Task: estimate the hybrid DFT (HSE06) result for BaSr2Te2S [C2/c].
Answer: mean distance from S to its 6 nearest neighbours 3.206 Å and mean distance from Te to its 6 nearest neighbours 3.365 Å

Q: What does DFT (r2SCAN) give for Sc₆GeTe₄S [C2/m]?
A: The mean distance from S to its 6 nearest neighbours is 2.728 Å and the mean distance from Te to its 6 nearest neighbours is 2.969 Å.

Task: estimate the DFT (PBEsol) result for Pb₈Cd₂TeS₃Se₆ [Pm].
Answer: mean distance from S to its 6 nearest neighbours 2.919 Å and mean distance from Te to its 6 nearest neighbours 3.131 Å

Q: What does hybrid DFT (HSE06) give for Pb8Se3S3Te2 [F222]?
A: The mean distance from S to its 6 nearest neighbours is 3.081 Å.

Task: estimate the DFT (PBEsol) result for Pb4Cd3TeS2Se4 [Cm].
Answer: mean distance from S to its 6 nearest neighbours 2.888 Å and mean distance from Te to its 6 nearest neighbours 3.073 Å

Q: What does DFT (r2SCAN) give for Ba6S5 [C2/m]?
A: The mean distance from S to its 6 nearest neighbours is 3.210 Å.

Q: What does DFT (r2SCAN) give for Sc₆Se₂Te₃S [C2]?
A: The mean distance from S to its 6 nearest neighbours is 2.485 Å and the mean distance from Te to its 6 nearest neighbours is 2.964 Å.

Task: estimate the DFT (r2SCAN) result for Pb₄SnSe₂STe₂ [Amm2].
Answer: mean distance from S to its 6 nearest neighbours 3.085 Å

Q: What does DFT (r2SCAN) give for Pb₄SeTeS₂ [Cmmm]?
A: The mean distance from S to its 6 nearest neighbours is 3.092 Å.

Q: What does DFT (r2SCAN) give for Ca₃MgS₂O₂ [Cmmm]?
A: The mean distance from S to its 6 nearest neighbours is 2.629 Å.

Task: estimate the hybrid DFT (HSE06) result for Pb4Sn2Mg2Te3S5 [P1].
Answer: mean distance from S to its 6 nearest neighbours 3.100 Å

Q: What does DFT (PBEsol) give for Na2LaYTe3S [Pm]?
A: The mean distance from S to its 6 nearest neighbours is 3.049 Å and the mean distance from Te to its 6 nearest neighbours is 3.143 Å.

Q: What does DFT (PBEsol) give for La₈Pd₂Se₂S₃O [C2/m]?
A: The mean distance from S to its 6 nearest neighbours is 2.880 Å and the mean distance from O to its 6 nearest neighbours is 2.736 Å.

Task: estimate the DFT (r2SCAN) result for La₈Pt₂Se₂TeS₃ [C2/m].
Answer: mean distance from S to its 6 nearest neighbours 3.017 Å and mean distance from Te to its 6 nearest neighbours 3.161 Å

Q: What does DFT (r2SCAN) give for Sc₆TeS₄ [C2/m]?
A: The mean distance from S to its 6 nearest neighbours is 2.598 Å and the mean distance from Te to its 6 nearest neighbours is 2.910 Å.

Task: estimate the hybrid DFT (HSE06) result for BaPb₄TeS₄ [Imm2].
Answer: mean distance from S to its 6 nearest neighbours 3.067 Å

Q: What does DFT (r2SCAN) give for Y₄BSeS₂ [Cmmm]?
A: The mean distance from S to its 6 nearest neighbours is 2.794 Å.